Simulation summary

CsTl2Cu2F7 (space group Immm) by DFT (r2SCAN) -> magnetic moment 0.0 μB/atom